Computed values

(11-20) AgCoAs2 surface (#164), t_film = 5.7 Å; DFT (PBE); density of states N(E) averaged over approximately EF ± 0.2 eV: 0.812 states/eV per atom